Simulation summary

Task: estimate the MS0 result for Ba2 Ge1 O6 Si1 [Fm$\bar{3}$m] (remark: doubtful).
Answer: hole mass (harmonic mean over directions) 1.025 m_e

Task: estimate the rSCAN result for MgHfIrIn [F-43m].
Answer: hole mass (harmonic mean over directions) 0.545 m_e

Q: What does vdW-DF-cx give for Ag1 O2 Sc1 [P6$_3$/mmc]?
A: The hole mass (harmonic mean over directions) is 1.675 m_e.

Task: estimate the TASK result for Al2GeS [I-42d].
Answer: hole mass (harmonic mean over directions) 0.563 m_e

Q: What does r2SCAN give for magnesium titanate [C2/m]?
A: The hole mass (harmonic mean over directions) is 2.534 m_e.

Q: What does BEEF-vdW give for Fr2Ag5AuS4 [C2/m]?
A: The hole mass (harmonic mean over directions) is 0.780 m_e.

Task: estimate the PBEsol result for Mg4 S4 Se1 Te1 Zn2 [Cm].
Answer: hole mass (harmonic mean over directions) 0.595 m_e, shear modulus (Hill average) 19.42 GPa, Young's modulus (Hill average) 52.32 GPa, highest zone-centre vibration of the computed cell 349.3 cm⁻¹, energy of mixing from Mg2ZnS2Se and Mg2ZnS2Te in the Cmc21 structure 4.120 meV/atom and Poisson's ratio (Hill average) 0.347

Task: estimate the r2SCAN result for Ag4 Cl5 Na1 [I4/mmm].
Answer: hole mass (harmonic mean over directions) 0.821 m_e

Task: estimate the TASK result for Bi1 Ca1 Se3 [C2/m].
Answer: hole mass (harmonic mean over directions) 0.395 m_e

Task: estimate the PBEsol result for Ca1 Cd2 Se5 Zn2 [R3m].
Answer: hole mass (harmonic mean over directions) 0.288 m_e

Q: What does mBEEF give for magnesium indium telluride [I4/m]?
A: The hole mass (harmonic mean over directions) is 0.707 m_e.

Q: What does SOGGA give for Hg2 Mg1 S3 [Cc]?
A: The hole mass (harmonic mean over directions) is 0.249 m_e.

Task: estimate the r2SCAN result for Ca1 Mo2 O8 Pb1 [I$\bar{4}$].
Answer: hole mass (harmonic mean over directions) 1.887 m_e, highest zone-centre vibration of the computed cell 890.9 cm⁻¹ and energy of mixing from PbMoO4 and CaMoO4 in the I41/a structure 10.80 meV/atom

Task: estimate the PBEsol+D3(BJ) result for F6 Ge4 S1 [R3].
Answer: hole mass (harmonic mean over directions) 1.273 m_e

Q: What does N12 give for Li2 O4 Rh1 Tl1 [P2/m]?
A: The hole mass (harmonic mean over directions) is 1.385 m_e.

Task: estimate the r2SCAN result for Ba3 Ge1 O2 S3 [Cmm2] (remark: doubtful).
Answer: hole mass (harmonic mean over directions) 0.728 m_e

Q: What does HSE06 give for Cu1 Ga1 Hg2 Te4 [I$\bar{4}$]?
A: The hole mass (harmonic mean over directions) is 0.111 m_e.

Q: What does LDA give for Al5 Ga1 Te6 [Cm]?
A: The hole mass (harmonic mean over directions) is 0.472 m_e and the energy of mixing from GaTe and AlTe in the C2/m structure is -2.945 meV/atom.

Q: What does r²SCAN+D3(BJ) give for Mo2 S5 Te1 W1 [Cm]?
A: The hole mass (harmonic mean over directions) is 0.846 m_e.

Q: What does r2SCAN give for YAgSe2 [P3m1]?
A: The hole mass (harmonic mean over directions) is 0.497 m_e and the highest zone-centre vibration of the computed cell is 209.9 cm⁻¹.

Q: What does r²SCAN+rVV10 give for Ca4 Ge1 Te5 [I4/mmm]?
A: The hole mass (harmonic mean over directions) is 0.165 m_e.

Task: estimate the r²SCAN+rVV10 result for N2 Si1 Sr1 [I$\bar{4}$2d].
Answer: hole mass (harmonic mean over directions) 1.250 m_e

Q: What does PBEsol+D3(BJ) give for Al2 Mg2 S2 Se3 [P$\bar{3}$m1]?
A: The hole mass (harmonic mean over directions) is 0.522 m_e, the shear modulus (Hill average) is 25.65 GPa, the Young's modulus (Hill average) is 65.54 GPa, the elastic constant C11 is 104.7 GPa and the elastic constant C12 is 38.86 GPa.

Q: What does PBEsol give for Au2 Be1 Br1 I3 [Cm]?
A: The hole mass (harmonic mean over directions) is 0.341 m_e.

Task: estimate the TASK result for Br4 In1 Na1 Rb2 [P2/m] (remark: doubtful).
Answer: hole mass (harmonic mean over directions) 1.827 m_e

Task: estimate the PBEsol result for Na1 Sb1 Te2 [R3m].
Answer: hole mass (harmonic mean over directions) 0.496 m_e, shear modulus (Hill average) 14.01 GPa, Young's modulus (Hill average) 36.59 GPa, elastic constant C11 56.55 GPa and elastic constant C12 21.12 GPa

Task: estimate the HSE06 result for Hg1 Mg1 Se1 Te1 [Cm].
Answer: hole mass (harmonic mean over directions) 0.231 m_e

Q: What does PBEsol give for Ba3 Br5 Sb1 Sr1 [Imm2]?
A: The hole mass (harmonic mean over directions) is 0.597 m_e, the shear modulus (Hill average) is 10.96 GPa, the Young's modulus (Hill average) is 28.39 GPa, the highest zone-centre vibration of the computed cell is 140.2 cm⁻¹, the energy of mixing from Sr4SbBr5 and Ba4SbBr5 in the C2/m structure is -10.65 meV/atom and the Poisson's ratio (Hill average) is 0.295.

Task: estimate the PBEsol result for Ge1 Li2 Se3 [Imm2].
Answer: hole mass (harmonic mean over directions) 0.901 m_e

Q: What does optB88-vdW give for Mg1 Pb1 Se2 [P$\bar{3}$m1]?
A: The hole mass (harmonic mean over directions) is 0.252 m_e, the shear modulus (Hill average) is 26.91 GPa, the Young's modulus (Hill average) is 68.95 GPa, the elastic constant C11 is 85.70 GPa and the elastic constant C12 is 34.32 GPa.

Q: What does LDA give for Ge1 Mg2 N4 Pb1 [Pmn2$_1$] (remark: doubtful)?
A: The hole mass (harmonic mean over directions) is 0.768 m_e.

Task: estimate the r²SCAN+D3(BJ) result for Mg2AsSbO6 [R-3].
Answer: hole mass (harmonic mean over directions) 1.195 m_e